Within r2SCAN+rVV10, delafossite AgInO₂ is found to have a VRH shear modulus G of 30.02 GPa, a polycrystalline Young's modulus (Hill) of 83.71 GPa, a second-order elastic constant C11 of 186.2 GPa, a second-order elastic constant C12 of 78.41 GPa, a second-order elastic constant C13 of 92.01 GPa and a second-order elastic constant C33 of 336.4 GPa.
Within DFT (PBEsol), CdHgSeTe (R3m) (remark: doubtful) is found to have a VRH shear modulus G of 12.86 GPa, a polycrystalline Young's modulus (Hill) of 35.25 GPa, a second-order elastic constant C11 of 65.39 GPa, a second-order elastic constant C12 of 37.93 GPa, a second-order elastic constant C13 of 31.87 GPa and a second-order elastic constant C33 of 74.49 GPa.
Within Stillinger-Weber (force field), HgZnSeTe (R3m) is found to have a VRH shear modulus G of 20.69 GPa, a polycrystalline Young's modulus (Hill) of 54.98 GPa, a second-order elastic constant C11 of 79.53 GPa, a second-order elastic constant C12 of 38.67 GPa, a second-order elastic constant C13 of 38.27 GPa and a second-order elastic constant C33 of 91.98 GPa.
Within PET-OMat-S (machine-learned potential), LiFe₆Si₂Ge₂ (R3m) is found to have a VRH shear modulus G of 64.94 GPa, a polycrystalline Young's modulus (Hill) of 169.5 GPa, a highest Γ-point phonon frequency of the simulation cell of 472.1 cm-1 and an excess enthalpy over a mechanical mixture of R-3m LiFe₆Ge₄ and R-3m LiFe₆Si₄ of 13.45 meV per atom.
Co4Cu3Ag (P-6m2) was studied in EAM (force field), where its VRH shear modulus G equals 43.21 GPa, its polycrystalline Young's modulus (Hill) equals 117.2 GPa, its second-order elastic constant C11 equals 194.3 GPa, its second-order elastic constant C12 equals 119.7 GPa, its second-order elastic constant C13 equals 86.01 GPa and its second-order elastic constant C33 equals 249.8 GPa.
Sn₃PbS₄ (Pm-3m) was studied in DFT (r2SCAN), where its VRH shear modulus G equals 32.13 GPa, its polycrystalline Young's modulus (Hill) equals 81.60 GPa, its second-order elastic constant C11 equals 141.1 GPa, its second-order elastic constant C12 equals 18.05 GPa, its second-order elastic constant C44 equals 20.15 GPa and its ν_VRH equals 0.270.
Within DFT-LDA, Cs₂AgGaCl₆ (P-3m1) is found to have a VRH shear modulus G of 6.65 GPa, a polycrystalline Young's modulus (Hill) of 17.82 GPa, a second-order elastic constant C11 of 42.11 GPa, a second-order elastic constant C12 of 13.68 GPa and a second-order elastic constant C13 of 4.79 GPa.
Within PET-OMAD-S (machine-learned potential), AuInSn (C2/m) is found to have a VRH shear modulus G of 11.76 GPa and a polycrystalline Young's modulus (Hill) of 33.20 GPa.
Al₆As₂PSb₃ (Pmm2) was studied in PET-OMat-S (machine-learned potential), where its VRH shear modulus G equals 33.16 GPa, its polycrystalline Young's modulus (Hill) equals 83.54 GPa, its highest Γ-point phonon frequency of the simulation cell equals 396.9 cm-1, its excess enthalpy over a mechanical mixture of Pmm2 Al₂AsSb and Pmm2 Al₂PSb equals 0.998 meV per atom, its ν_VRH equals 0.260 and its Vickers hardness HV from an empirical formula equals 5.008 GPa.
Within SevenNet-l3i5 (machine-learned potential), MgZnGeO4 (Imma) is found to have a VRH shear modulus G of 75.57 GPa, a polycrystalline Young's modulus (Hill) of 196.1 GPa and a highest Γ-point phonon frequency of the simulation cell of 701.0 cm-1.
Al₂CoRu (P4/mmm) was studied in DFT (r2SCAN), where its VRH shear modulus G equals 133.9 GPa, its polycrystalline Young's modulus (Hill) equals 330.7 GPa, its excess enthalpy over a mechanical mixture of Pm-3m AlRu and Pm-3m AlCo equals -11.08 meV per atom, its ν_VRH equals 0.235, its vL (polycrystal) equals 7.338 km/s and its vt (polycrystal) equals 4.318 km/s.
Within DFT (PBEsol), Ga₅AlAs₅Sb (P3m1) (remark: doubtful) is found to have a VRH shear modulus G of 28.38 GPa, a polycrystalline Young's modulus (Hill) of 74.35 GPa, a second-order elastic constant C11 of 100.4 GPa, a second-order elastic constant C12 of 60.06 GPa, a second-order elastic constant C13 of 31.71 GPa and a second-order elastic constant C33 of 139.8 GPa.
Within PET-MAD-S 1.6 (machine-learned potential), Al₂Ga₂Sb₃Bi (Pmm2) is found to have a VRH shear modulus G of 26.60 GPa, a polycrystalline Young's modulus (Hill) of 67.38 GPa, a highest Γ-point phonon frequency of the simulation cell of 317.9 cm-1, an excess enthalpy over a mechanical mixture of Pmm2 Ga₄Sb₃Bi and Pmm2 Al₄Sb₃Bi of 5.591 meV per atom, a ν_VRH of 0.267 and a vL (polycrystal) of 3.963 km/s.
CdMg₃SeTe₃ (Pmm2) was studied in PET-MAD-S 1.6 (machine-learned potential), where its VRH shear modulus G equals 13.56 GPa, its polycrystalline Young's modulus (Hill) equals 36.36 GPa, its ν_VRH equals 0.341, its vL (polycrystal) equals 3.672 km/s, its vt (polycrystal) equals 1.804 km/s and its Debye temperature ΘD from the average sound velocity equals 189.5 K.
Within MACE-MPA-0 (machine-learned potential), ThPt₃ (P6₃/mmc) is found to have a VRH shear modulus G of 55.27 GPa, a polycrystalline Young's modulus (Hill) of 150.2 GPa, a second-order elastic constant C11 of 285.1 GPa, a second-order elastic constant C12 of 155.9 GPa, a second-order elastic constant C13 of 128.2 GPa and a second-order elastic constant C33 of 223.3 GPa.
NbSi₃C₄ (P3m1) was studied in PET-OMat-S (machine-learned potential), where its VRH shear modulus G equals 108.0 GPa, its polycrystalline Young's modulus (Hill) equals 273.7 GPa, its second-order elastic constant C11 equals 389.0 GPa, its second-order elastic constant C12 equals 110.4 GPa, its second-order elastic constant C13 equals 78.26 GPa and its second-order elastic constant C33 equals 446.2 GPa.
Within DFT (PBEsol), Sn₃PbSe₄ (Pm-3m) (remark: doubtful: the result may have an error that comes from the set-up or the analysis) is found to have a VRH shear modulus G of 30.69 GPa, a polycrystalline Young's modulus (Hill) of 78.17 GPa, a ν_VRH of 0.273, a vL (polycrystal) of 3.796 km/s, a vt (polycrystal) of 2.120 km/s and a Debye temperature ΘD from the average sound velocity of 235.0 K.
Within MACE-MPA-0 (machine-learned potential), CoZn4O5 (Immm) is found to have a VRH shear modulus G of 60.20 GPa and a polycrystalline Young's modulus (Hill) of 161.4 GPa.
Within rev-vdW-DF2, Na₄HF₃ (Pm-3m) is found to have a VRH shear modulus G of 29.52 GPa, a polycrystalline Young's modulus (Hill) of 70.77 GPa, an excess enthalpy over a mechanical mixture of Fm-3m NaF and Fm-3m NaH of -0.732 meV per atom, a ν_VRH of 0.199, a vL (polycrystal) of 5.649 km/s and a vt (polycrystal) of 3.464 km/s.
In₂AlGaP₂As₂ (Fmm2) was studied in DFT (r2SCAN), where its VRH shear modulus G equals 39.37 GPa, its polycrystalline Young's modulus (Hill) equals 99.81 GPa, its excess enthalpy over a mechanical mixture of Pmm2 InGaPAs and Pmm2 InAlPAs equals 1.069 meV per atom, its ν_VRH equals 0.268, its Vickers hardness HV from an empirical formula equals 5.945 GPa and its vL (polycrystal) equals 5.180 km/s.
Sn₃SbAs₂ (Immm) was studied in PET-OMAD-S (machine-learned potential), where its VRH shear modulus G equals 26.49 GPa, its polycrystalline Young's modulus (Hill) equals 69.38 GPa, its highest Γ-point phonon frequency of the simulation cell equals 156.6 cm-1, its ν_VRH equals 0.309, its vL (polycrystal) equals 3.711 km/s and its vt (polycrystal) equals 1.949 km/s.
zinc-blende SiGe (F-43m) was studied in DFT (PBE), where its VRH shear modulus G equals 56.87 GPa, its polycrystalline Young's modulus (Hill) equals 135.9 GPa, its enthalpy of mixing ΔH_mix with respect to pure Fd-3m germanium and Fd-3m silicon equals 27.58 meV per atom, its ν_VRH equals 0.194, its vL (polycrystal) equals 6.290 km/s and its vt (polycrystal) equals 3.874 km/s.
Within MACE-MPA-0 (machine-learned potential), IrRhO₄ (Cmmm) is found to have a VRH shear modulus G of 73.41 GPa, a polycrystalline Young's modulus (Hill) of 198.1 GPa, a highest Γ-point phonon frequency of the simulation cell of 630.7 cm-1, a ν_VRH of 0.349, a vL (polycrystal) of 5.931 km/s and a vt (polycrystal) of 2.855 km/s.
Within MACE-MPA-0 (machine-learned potential), Ca₂SnPBr₃ (P4/mmm) is found to have a VRH shear modulus G of 15.56 GPa, a polycrystalline Young's modulus (Hill) of 40.24 GPa, a second-order elastic constant C11 of 69.12 GPa, a second-order elastic constant C12 of 13.56 GPa, a second-order elastic constant C13 of 14.24 GPa and a second-order elastic constant C33 of 69.61 GPa.
RbKHgO₂ (Cmcm) was studied in MACE-MPA-0 (machine-learned potential), where its VRH shear modulus G equals 14.17 GPa, its polycrystalline Young's modulus (Hill) equals 36.72 GPa, its highest Γ-point phonon frequency of the simulation cell equals 615.4 cm-1, its excess enthalpy over a mechanical mixture of I4/mmm K₂HgO₂ and I4/mmm Rb₂HgO₂ equals 6.132 meV per atom, its ν_VRH equals 0.296 and its vL (polycrystal) equals 3.164 km/s.
LiAg₂Cd (P4/mmm) was studied in PET-MAD-S 1.6 (machine-learned potential), where its VRH shear modulus G equals 19.40 GPa, its polycrystalline Young's modulus (Hill) equals 52.68 GPa, its second-order elastic constant C11 equals 66.18 GPa, its second-order elastic constant C12 equals 58.40 GPa, its second-order elastic constant C13 equals 57.47 GPa and its second-order elastic constant C33 equals 80.18 GPa.
Within PET-OMat-S (machine-learned potential), MoWSi₂O₈ (Immm) is found to have a VRH shear modulus G of 123.1 GPa, a polycrystalline Young's modulus (Hill) of 311.1 GPa, a highest Γ-point phonon frequency of the simulation cell of 837.8 cm-1, an excess enthalpy over a mechanical mixture of Cmmm MoSiO₄ and Cmmm WSiO₄ of -9.326 meV per atom, a ν_VRH of 0.263 and a vL (polycrystal) of 7.741 km/s.
Within SevenNet-0 (machine-learned potential), Ga₃BP₄ (P-43m) is found to have a VRH shear modulus G of 36.54 GPa, a polycrystalline Young's modulus (Hill) of 95.74 GPa, a highest Γ-point phonon frequency of the simulation cell of 500.5 cm-1, an excess enthalpy over a mechanical mixture of F-43m BP and F-43m GaP of 115.4 meV per atom, a ν_VRH of 0.310 and a Vickers hardness HV from an empirical formula of 5.517 GPa.
SnGeSi2O8 (C2) was studied in MACE-MPA-0 (machine-learned potential), where its VRH shear modulus G equals 24.58 GPa, its polycrystalline Young's modulus (Hill) equals 50.38 GPa, its highest Γ-point phonon frequency of the simulation cell equals 1042 cm-1 and its excess enthalpy over a mechanical mixture of C2221 GeSiO₄ and C2221 SnSiO₄ equals -0.807 meV per atom.
CoNiCu (C2/m) was studied in PET-OMat-S (machine-learned potential), where its VRH shear modulus G equals 76.82 GPa, its polycrystalline Young's modulus (Hill) equals 201.1 GPa, its ν_VRH equals 0.308, its vL (polycrystal) equals 5.552 km/s, its vt (polycrystal) equals 2.922 km/s and its Debye temperature ΘD from the average sound velocity equals 435.5 K.
Ga5AlSb3P3 (Cm) was studied in PET-MAD-S 1.6 (machine-learned potential), where its VRH shear modulus G equals 38.36 GPa, its polycrystalline Young's modulus (Hill) equals 95.34 GPa, its highest Γ-point phonon frequency of the simulation cell equals 403.8 cm-1 and its excess enthalpy over a mechanical mixture of Cm Ga₅AlSb₆ and Cm Ga₅AlP₆ equals 55.55 meV per atom.
Within MACE-MPA-0 (machine-learned potential), SrCaC₂H₄O₆Cl₂ (Cm) is found to have a VRH shear modulus G of 15.99 GPa, a polycrystalline Young's modulus (Hill) of 41.19 GPa, a highest Γ-point phonon frequency of the simulation cell of 3326 cm-1, an excess enthalpy over a mechanical mixture of C2/m CaCH₂O₃Cl and C2/m SrCH₂O₃Cl of 1.050 meV per atom, a ν_VRH of 0.288 and a vL (polycrystal) of 4.643 km/s.